Simulation summary

With r2SCAN, we obtain for an O atom (bonded to 1 In, 2 Ga and 1 Zn at 1.89 to 2.24 Å) in InGaZnO4 (amorphous, low density, 5.53 g/cm³) (undefected host, quenched structure no. 8) (remark: such values missed their lab check; a learned potential made the glass) an electric quadrupole coupling constant C_Q of the O-17 nucleus of -3.27 MHz and a η (EFG) of 0.66. Calculations on an O atom (bonded to 3 In; 3.27 Å from the defect) at an O vacancy (charge 0; the missing O was bonded to 3 In; nearest metals In at 1.5 Å, In at 1.8 Å, In at 3.0 Å, In at 3.6 Å and In at 3.7 Å) in amorphous In2O3 with r2SCAN (remark: such values missed their lab check; a learned potential made the glass) yield an electric quadrupole coupling constant C_Q of the O-17 nucleus of 4.91 MHz and a η (EFG) of 0.58. Calculations on an O atom (bonded to 2 In and 1 Ga at 1.81 to 2.50 Å) in amorphous oxide with a metal composition of In:Ga:Zn = 2:2:1 (undefected host, quenched structure no. 3) with HSE06 on r2SCAN geometries (remark: such values missed their lab check; a learned potential made the glass) yield an electric quadrupole coupling constant C_Q of the O-17 nucleus of 5.78 MHz. Calculations on an O atom (bonded to 1 In and 2 Zn; to 1 In, 1 Ga and 2 Zn without the defect; 1.54 Å from the defect) at interstitial H (charge -1; as a hydroxyl; nearest metals Zn at 2.3 Å, Ga at 2.3 Å, Zn at 2.6 Å, Zn at 2.7 Å and In at 2.7 Å) in amorphous In-Ga-Zn oxide (In:Ga:Zn = 4:2:3) with HSE06 on r2SCAN geometries (remark: such values missed their lab check; a learned potential made the glass; metals trap two of the electrons, and in HSE06 such forms are almost never as stable as charge +1) yield an electric quadrupole coupling constant C_Q of the O-17 nucleus of 3.92 MHz. Calculations on an O atom (bonded to 3 Ga at 1.84 to 1.88 Å) in amorphous oxide with a metal composition of In:Ga:Zn = 1:2:1 (undefected host, quenched structure no. 4) with LAK on r2SCAN geometries (remark: such values missed their lab check; a learned potential made the glass) yield an electric quadrupole coupling constant C_Q of the O-17 nucleus of 5.33 MHz. Calculations on an O atom (bonded to 3 In and 1 Zn; 2.85 Å from the defect) at interstitial H (charge +1; as a hydroxyl; nearest metals Zn at 2.5 Å, Ga at 2.5 Å, In at 2.6 Å, In at 2.8 Å and In at 2.9 Å) in amorphous In-Ga-Zn oxide (In:Ga:Zn = 3:1:2) with HSE06 on r2SCAN geometries (remark: such values missed their lab check; a learned potential made the glass) yield an electric quadrupole coupling constant C_Q of the O-17 nucleus of 1.66 MHz. With r2SCAN with semicore states, we obtain for an O atom (bonded to 2 In and 1 Ga at 1.89 to 2.12 Å) in amorphous oxide with a metal composition of In:Ga:Zn = 3:1:1 (undefected host, quenched structure no. 3) (remark: such values missed their lab check; a learned potential made the glass) an electric quadrupole coupling constant C_Q of the O-17 nucleus of 3.47 MHz. Calculations on an O atom (bonded to 2 In and 1 Ga; 2.57 Å from the defect) at an O vacancy holding two H (charge 0; as two H on metals; the missing O was bonded to 3 In and 1 Ga; nearest metals Ga at 1.9 Å, In at 2.2 Å, In at 2.3 Å, In at 2.5 Å and In at 3.4 Å) in a-In-Ga-O (cation ratio In:Ga = 2:1) with HSE06 on r2SCAN geometries (remark: such values missed their lab check; a learned potential made the glass) yield an electric quadrupole coupling constant C_Q of the O-17 nucleus of 5.80 MHz. With r2SCAN with semicore states, we obtain for an O atom (bonded to 3 Ga at 1.86 to 2.10 Å) in a-In-Ga-O (cation ratio In:Ga = 1:5) (undefected host, quenched structure no. 1) (remark: such values missed their lab check; a learned potential made the glass; the sign means little, as η is near 1) an electric quadrupole coupling constant C_Q of the O-17 nucleus of 3.96 MHz. Calculations on an O atom (bonded to 2 In, 1 Ga and 1 Zn; to 1 In, 1 Ga and 1 Zn without the defect; 2.58 Å from the defect) at an O vacancy holding one H (charge -1; as H on metal; the missing O was bonded to 1 In and 2 Ga; nearest metals Ga at 1.9 Å, In at 2.0 Å, Ga at 2.7 Å, Zn at 3.1 Å and Zn at 3.3 Å) in amorphous oxide with a metal composition of In:Ga:Zn = 2:1:1 with LAK on r2SCAN geometries (remark: such values missed their lab check; a learned potential made the glass; it may ionize in a larger cell; metals trap two of the electrons, and in HSE06 such forms are almost never as stable as charge +1) yield an electric quadrupole coupling constant C_Q of the O-17 nucleus of 2.26 MHz. With LAK on r2SCAN geometries, we obtain for an O atom (bonded to 1 Ga and 2 Zn; 3.01 Å from the defect) at an O vacancy (charge +2; the missing O was bonded to 4 Zn; nearest metals Zn at 2.4 Å, Zn at 2.5 Å, Zn at 2.5 Å, Zn at 2.7 Å and Zn at 3.6 Å) in a-Ga-Zn-O (cation ratio Ga:Zn = 1:5) (remark: such values missed their lab check; a learned potential made the glass) an electric quadrupole coupling constant C_Q of the O-17 nucleus of -3.39 MHz. Calculations on an O atom (bonded to 3 Ga; to 4 Ga without the defect; 2.60 Å from the defect) at an O vacancy (charge 0; the missing O was bonded to 3 Ga; nearest metals Ga at 1.7 Å, Ga at 1.9 Å, Ga at 3.1 Å, Ga at 3.2 Å and Ga at 3.7 Å) in amorphous Ga2O3 with r2SCAN (remark: such values missed their lab check; a learned potential made the glass; includes a lasting rearrangement of the glass) yield an electric quadrupole coupling constant C_Q of the O-17 nucleus of 6.50 MHz and a η (EFG) of 0.21.